Simulation summary

According to r²SCAN on r²SCAN+rVV10 geometries, a surface Ni atom (bonded to 9 Ni, and to O and C of the adsorbate; 0.1 Å above the adsorbate-free surface's top heavy atom; one of 2 alike) beside reacted Mo(CO)6 (split into C5MoO5 (on Ni) and CO (on Ni)) on bare (111)-oriented nickel surface (surface coverage 1.20 nm⁻²) (remark: other products may be lower) has a Bader atomic charge q(Ni) in the electronic ground state of 0.22 e, a Bader charge of Ni with the core hole (hole charge included) of 0.32 e, a Ni local magnetic moment (spin part, ground state) of 0.77 Bohr magnetons and a Ni atomic spin moment (core-hole state) of -0.04 Bohr magnetons.